With r2SCAN+D4, we obtain for IrTeBr in P6$_{3}$mc a calculated band gap of 1.42 eV.

Calculations on rock-salt magnesium sulphide with DFT-HSE06 yield a calculated band gap of 3.80 eV.